First-principles data

[HSE] a Si vacancy near the interface of SiO2 on Si(001) (model 3), 4.9 Å into the Si from interface 1, at a site bonded to 4 Si (remark: one site in one model; one charge is only metastable; this method missed its lab check): transition level above valence band of Si (+2/+1) = -0.24 eV, transition level below conduction band of Si (+2/+1) = 1.37 eV, transition level above valence band of amorphous SiO2 (+2/+1) = 3.17 eV, transition level below conduction band of amorphous SiO2 (+2/+1) = 4.30 eV